First-principles data

r²SCAN ΔSCF on r²SCAN+rVV10 geometries predicts that a surface Pt atom (bonded to H and 9 Pt; 0.2 Å above the adsorbate-free surface's top heavy atom) beside reacted HCl (split into Cl (on Pt) and H (on Pt)) on bare (111)-oriented platinum surface (surface coverage 0.94 nm⁻²) (remark: other products may be lower) has a Pt 4f7/2 binding energy (referenced to the Fermi level, calibrated to one measured line) of 71.66 eV, a ΔBE(Pt 4f7/2) vs. the substrate peak of 0.60 eV, an initial-state contribution to the Pt 4f7/2 core-level shift relative to the substrate peak of 0.12 eV and a ΔBE_final(Pt 4f7/2) vs. substrate peak of 0.48 eV.